{"formula": "rock-salt rubidium bromide", "case": "ε_[001] = -2%, uniaxial", "xc": "HSE06@PBE", "calculated band gap [eV]": 5.47, "experiment": "unstrained RbBr (rocksalt, Fm-3m): band gap = 7.4 eV"}